First-principles data

formula, system, functional, remark, result
"indium gallium oxide (amorphous, 1 In per 5 Ga)", metal with a share of the trapped electrons at an O vacancy holding one H (charge -1; with two electrons trapped on metals), HSE06 on r²SCAN geometries, such values missed their lab check; a learned potential made the glass; some sites may ionize in a larger cell; some sites aren't minima in HSE06; some sites include a lasting rearrangement of the glass; most sites are probably less stable than at charge +1, size of the quadrupole coupling C_Q of ⁷¹Ga (mean over 42 sites where that is Ga) 22.9 MHz; size of the quadrupole coupling C_Q of ⁷¹Ga (lowest of 42 sites where that is Ga) 6.4 MHz; size of the quadrupole coupling C_Q of ⁷¹Ga (highest of 42 sites where that is Ga) 43.9 MHz; scatter (1σ) of the size of the quadrupole coupling C_Q of ⁷¹Ga (over 42 sites where that is Ga) 6.6 MHz; size of the quadrupole coupling C_Q of ⁷¹Ga (mean over the 25 sites where it's bonded to 3 O) 23.9 MHz; size of the quadrupole coupling C_Q of ⁷¹Ga (mean over the 9 sites where it's bonded to 3 O and 1 H) 22.7 MHz
"gallium zinc oxide (amorphous, 1 Ga per 1 Zn)", metal with a share of the trapped electrons at an O vacancy holding one H (charge -1; with two electrons trapped on metals), HSE06 on r²SCAN geometries, such values missed their lab check; a learned potential made the glass; some sites include a lasting rearrangement of the glass, size of the quadrupole coupling C_Q of ⁷¹Ga (mean over 29 sites where that is Ga) 26.4 MHz; size of the quadrupole coupling C_Q of ⁷¹Ga (lowest of 29 sites where that is Ga) 14.0 MHz; size of the quadrupole coupling C_Q of ⁷¹Ga (highest of 29 sites where that is Ga) 52.5 MHz; scatter (1σ) of the size of the quadrupole coupling C_Q of ⁷¹Ga (over 29 sites where that is Ga) 8.2 MHz; size of the quadrupole coupling C_Q of ⁷¹Ga (mean over the 6 sites where it's bonded to 2 O and 1 H) 27.3 MHz; size of the quadrupole coupling C_Q of ⁷¹Ga (mean over the 21 sites where it's bonded to 3 O) 26.3 MHz